amorphous InGaZnO4 with 6.9 OH per nm², O atom (in C4H11O3Si; bonded to C and Si; accepting an H bond from O) of the adsorbed product of the step O-Si(OEt)3* + H2O → O-Si(OH)(OEt)2* + EtOH (earlier: Si(OEt)4 binds at O-H and loses OEt as EtOH), coverage 0.86 per nm² | r2SCAN ΔSCF on r2SCAN+rVV10 geometries (remark: not checked against measurements; one small patch, and a learned potential made the glass; the surface is metastable, as it has a lower form; the product may have lower forms) | ΔBE(O 1s) vs. O bonded to C and Si in TEOS(g): -0.81 eV | initial-state part of the O 1s shift (relative to O bonded to C and Si in gaseous Si(OEt)4): 0.02 eV | final-state (screening) part of the O 1s shift (relative to O bonded to C and Si in gaseous Si(OEt)4): -0.83 eV
W(110) (clean surface), surface W atom (bonded to 10 W, and to 2 C and Mg of the adsorbate; 0.2 Å above the adsorbate-free surface's top heavy atom; one of 2 alike) beside intact adsorbed MgCp2, at a coverage of 0.88/nm² | r2SCAN on r2SCAN+rVV10 geometries (remark: partly dissociated, with a bond stretched by over 18%) | Bader effective charge of tungsten in the ground state: 0.21 e | final-state Bader charge of W, including the core-hole charge: -0.40 e
Si (silicon) [Fd3̄m, No. 227], vanadium on the silicon site at the undissociated 60° dislocation, Burgers vector 1/2⟨110⟩, line along ⟨110⟩, glide plane (111), core structure: glide set, with a 5/7 ring and its core atoms paired along the line, one defect per 15.4 Å of line | r2SCAN (remark: this method missed its lab check; the clean dislocation would itself be charged) | defect–dislocation binding energy at midgap E_F, q = 0 at the core and q = -1 in the bulk, positive for attraction: 1.24 eV
isolated slab with 6 metal-atom layers built from bulk ferroelectric Pca21 HfO₂ in the (100) orientation, polar axis [001], 1 added O (peroxo) per side per 25 Å² cell | HSE06 on r2SCAN+rVV10 geometries (remark: not checked against measurements; the bare film is only metastable) | surface peroxide formation energy E_f per extra O atom (bare slab reference, O₂ reservoir, negative if favorable): 0.277 eV | ionization energy shift with respect to the bare film (referenced to the bulk band edge, average of both faces): -0.20 eV
an N vacancy with added F near the interface of Al2O3 on GaN(0001), 4.1 Å into the GaN from interface 1, the Ga face, (0001), of GaN against Al2O3 | HSE06 (remark: one site in one model; a metastable level; this method missed its lab check) | (+2/+1) charge transition level above the VBM of GaN: 2.76 eV | (+1/0) charge transition level above the VBM of GaN: 2.40 eV
Mo(PF₃)₆(a) → Mo(PF₃)₅(a) + PF₃(a) on nitrogen-precovered molybdenum (110) at 4.6 N nm⁻², surface cell area 1.75 nm² | RPBE//rev-vdW-DF2 (remark: this method puts whole depositions too far uphill; the layer rearranges into a higher form than its reference, and a lower one may exist; an adsorbed state may be short-lived; the search may have missed a lower arrangement of the layer) | reaction energy relative to isolated adsorbed species, without coadsorbate interactions: 0.30 eV
reconstructed, unterminated β-Si₃N₄(0001) slab, one impact of a neutral 25 eV Br atom, at normal incidence, aim 0.1 Å from the highest Si, passing 0.10 Å from Si 0.6 Å beneath the top and 1.66 Å from N at the top, slab at T = 0 K, depths relative to the highest host atom (positive below, negative above) | r2SCAN molecular dynamics (remark: one trajectory, not a mean) | projectile kinetic energy at 68.2 fs: 1.36 eV | projectile kinetic energy at 106.8 fs: 0.73 eV | projectile kinetic energy at 136.5 fs: 2.26 eV | projectile kinetic energy at 164.2 fs: 2.09 eV | projectile kinetic energy at 228.3 fs: 0.73 eV | projectile kinetic energy at 269.9 fs: 0.65 eV
interstitial O near the interface of HfO2/SiO2 on Si0.5Ge0.5(001) strained to Si, 6.7 Å into the Si0.5Ge0.5 from interface 1, the upper (001) face of Si0.5Ge0.5 against SiO2, bonded to 2 Si at charge 0 | TASK (remark: one site in one model; shallow levels aren't counted) | defect charge q stable over the whole Si₀.₅Ge₀.₅ bandgap: 0.00 e
amorphous oxide with a metal composition of In:Ga:Zn = 2:1:3, Zn atom (bonded to 4 O; 3.47 Å from the defect) at an O vacancy (charge +2; the missing O was bonded to 2 In and 2 Zn; nearest metals Zn at 2.1 Å, In at 2.3 Å, In at 2.3 Å, Zn at 2.4 Å and Zn at 3.5 Å) | r2SCAN (remark: not checked against measurements; a learned potential made the glass; without the cell's charged background, about 0.2 eV higher per unit of positive charge; with the core hole its sign may differ) | ΔE_B(Zn 1s, initial state) with respect to the pristine-film Zn average: -0.01 eV | Zn 1s binding energy shift in the initial-state approximation, relative to the same atom without the defect: 0.07 eV
CHCHCC* dissociating to C₂H₂* + C2* on Al/Cu-terminated η2 CuAl(001) in the b < c < a axis convention | harmonic transition-state theory on RPBE//rev-vdW-DF2 | lg(k_fwd/s⁻¹) at 200 °C: -1.3 | lg(k_fwd/s⁻¹) at 300 °C: 1.1 | lg(k_fwd/s⁻¹) at 400 °C: 2.8 | log10(k_rev/s⁻¹) at 300 °C, per site at unit coverages: 5.0
cleavage of the Si–N bond in the cluster model Si(SiH₃)₃–NHSiH₃ of silicon-rich nitride by H₃PO₄ in water, extra explicit H2O: 3, etchant: 1 mol/L, pathway: direct, no adduct | r2SCAN-D4/SMD//B3LYP-D4 (remark: this method missed its lab check; no saddle was found, so a constrained structure stands in for it) | activation free energy with respect to the isolated reactants at 25 °C (Si–O formation with Si–N scission): 65.2 kJ mol⁻¹
reaction Ru(C6H6)(chd)* → Ru(chd)* + C6H6* on Ru(10-15) precovered with 5.9 CO per nm², 1.69 nm² cell, chd: 1,3-cyclohexadiene | harmonic transition-state theory on r2SCAN+rVV10//rev-vdW-DF2 (remark: the same calculation in rev-vdW-DF2 missed its lab check on clean surfaces' barriers; an adsorbate's ring lies on the surface, and has nearly left its metal; the barrier may be too high, as the path starts above the reactants' lowest state; may be too fast, as any rise to the separated fragments isn't counted) | lg(k_fwd/s⁻¹) at 200 °C: 6.3 | lg(k_fwd/s⁻¹) at 300 °C: 7.4 | lg(k_fwd/s⁻¹) at 400 °C: 8.3